Calculated properties

Crystal  Symmetry  Method  Result
C8 K5 N8 Nb1  I-4, no. 82  r²SCAN + spin-orbit coupling  valence-band spin-splitting energy 0.00 meV; spin-orbit-induced spin splitting in the conduction band 0.00 meV
Ba1 Br4 Mg1  I4_1/a, no. 88  r²SCAN + spin-orbit coupling  valence-band spin-splitting energy 0.00 meV; linear-in-k valence-band spin-splitting parameter 0.00 eV Å; spin-orbit-induced spin splitting in the conduction band 0.00 meV; conduction-band spin-splitting coefficient α 0.00 eV Å
BeSeO3·H2O  P2_12_12_1, no. 19  r²SCAN + spin-orbit coupling  valence-band spin-splitting energy 0.00 meV; spin-orbit-induced spin splitting in the conduction band 6 meV; conduction-band spin-splitting coefficient α 0.07 eV Å
NaAlNb(PO4)3  R3c  r²SCAN + spin-orbit coupling  valence-band spin-splitting energy 0.00 meV; spin-orbit-induced spin splitting in the conduction band 0.00 meV
Br2 Cs1 Li1  P4/nmm, no. 129  r²SCAN + spin-orbit coupling  valence-band spin-splitting energy 0.00 meV; linear-in-k valence-band spin-splitting parameter 0.00 eV Å; spin-orbit-induced spin splitting in the conduction band 0.00 meV; conduction-band spin-splitting coefficient α 0.00 eV Å
K2SnBr4  P21212  r²SCAN + spin-orbit coupling  valence-band spin-splitting energy 0.00 meV; spin-orbit-induced spin splitting in the conduction band 0.00 meV
Br1 Cl3 Pt1 Rb2  Amm2, no. 38  r²SCAN + spin-orbit coupling  valence-band spin-splitting energy 0.00 meV; spin-orbit-induced spin splitting in the conduction band 0.00 meV
C6H8N2  P2_1/c, no. 14  r²SCAN + spin-orbit coupling  valence-band spin-splitting energy 0.00 meV; linear-in-k valence-band spin-splitting parameter 0.00 eV Å; spin-orbit-induced spin splitting in the conduction band 0.00 meV; conduction-band spin-splitting coefficient α 0.00 eV Å
Hf2 N2 S1  Immm, no. 71  r²SCAN + spin-orbit coupling  valence-band spin-splitting energy 0.00 meV; linear-in-k valence-band spin-splitting parameter 0.00 eV Å; spin-orbit-induced spin splitting in the conduction band 0.00 meV; conduction-band spin-splitting coefficient α 0.00 eV Å
H8 Li1 N1 O8 P2  P2_1/c, no. 14  r²SCAN + spin-orbit coupling  valence-band spin-splitting energy 0.00 meV; linear-in-k valence-band spin-splitting parameter 0.00 eV Å; spin-orbit-induced spin splitting in the conduction band 0.00 meV; conduction-band spin-splitting coefficient α 0.00 eV Å
Cs2 F4 O1 Ti1  Cmcm, no. 63  r²SCAN + spin-orbit coupling  valence-band spin-splitting energy 0.00 meV; linear-in-k valence-band spin-splitting parameter 0.00 eV Å; spin-orbit-induced spin splitting in the conduction band 0.00 meV; conduction-band spin-splitting coefficient α 0.00 eV Å
BaSr3Bi2O  I4mm  r²SCAN + spin-orbit coupling  valence-band spin-splitting energy 0.00 meV; spin-orbit-induced spin splitting in the conduction band 0.00 meV
Cl2 O2 Pb4 S1  C2/m, no. 12  r²SCAN + spin-orbit coupling  valence-band spin-splitting energy 0.00 meV; linear-in-k valence-band spin-splitting parameter 0.00 eV Å; spin-orbit-induced spin splitting in the conduction band 0.00 meV; conduction-band spin-splitting coefficient α 0.00 eV Å
Bi1 Br8 Na1 Pb2  P2/m, no. 10  r²SCAN + spin-orbit coupling  valence-band spin-splitting energy 0.00 meV; linear-in-k valence-band spin-splitting parameter 0.00 eV Å; spin-orbit-induced spin splitting in the conduction band 0.00 meV; conduction-band spin-splitting coefficient α 0.00 eV Å
Be(H2PO2)2  P41212  r²SCAN + spin-orbit coupling  valence-band spin-splitting energy 0.00 meV; spin-orbit-induced spin splitting in the conduction band 0.00 meV
Al2 Na2 S3 Te1  C2, no. 5  r²SCAN + spin-orbit coupling  valence-band spin-splitting energy 120 meV; linear-in-k valence-band spin-splitting parameter 0.41 eV Å; spin-orbit-induced spin splitting in the conduction band 0.00 meV
In1 La2 O6 Y1  P2_1/c, no. 14  r²SCAN + spin-orbit coupling  valence-band spin-splitting energy 0.00 meV; linear-in-k valence-band spin-splitting parameter 0.00 eV Å; spin-orbit-induced spin splitting in the conduction band 0.00 meV; conduction-band spin-splitting coefficient α 0.00 eV Å
Ga1 Ge1 Sb1 Se1  P3m1, no. 156  r²SCAN + spin-orbit coupling  valence-band spin-splitting energy 97 meV; spin-orbit-induced spin splitting in the conduction band 33 meV; conduction-band spin-splitting coefficient α 0.68 eV Å
Ag1 Al1 H6 Rb2  I4/mmm, no. 139  r²SCAN + spin-orbit coupling  valence-band spin-splitting energy 0.00 meV; linear-in-k valence-band spin-splitting parameter 0.00 eV Å; spin-orbit-induced spin splitting in the conduction band 0.00 meV; conduction-band spin-splitting coefficient α 0.00 eV Å
At1 Cl5 K6  C2/m, no. 12  r²SCAN + spin-orbit coupling  valence-band spin-splitting energy 0.00 meV; linear-in-k valence-band spin-splitting parameter 0.00 eV Å; spin-orbit-induced spin splitting in the conduction band 0.00 meV; conduction-band spin-splitting coefficient α 0.00 eV Å
C10H7BrN2  P21/c  r²SCAN + spin-orbit coupling  valence-band spin-splitting energy 0.00 meV; linear-in-k valence-band spin-splitting parameter 0.00 eV Å; spin-orbit-induced spin splitting in the conduction band 0.00 meV; conduction-band spin-splitting coefficient α 0.00 eV Å
Ag1 Ca2 P1  P2_1/m, no. 11  r²SCAN + spin-orbit coupling  valence-band spin-splitting energy 0.00 meV; linear-in-k valence-band spin-splitting parameter 0.00 eV Å; spin-orbit-induced spin splitting in the conduction band 0.00 meV; conduction-band spin-splitting coefficient α 0.00 eV Å
O6 Ra3 Sn2 Sr1  P-3m1, no. 164  r²SCAN + spin-orbit coupling  valence-band spin-splitting energy 0.00 meV; linear-in-k valence-band spin-splitting parameter 0.00 eV Å; spin-orbit-induced spin splitting in the conduction band 0.00 meV; conduction-band spin-splitting coefficient α 0.00 eV Å
Ca2 O6 Sr1 W1  R3, no. 146  r²SCAN + spin-orbit coupling  valence-band spin-splitting energy 0.00 meV; conduction-band spin-orbit splitting Δ_SO 0.47 eV; spin-orbit-induced spin splitting in the conduction band 150 meV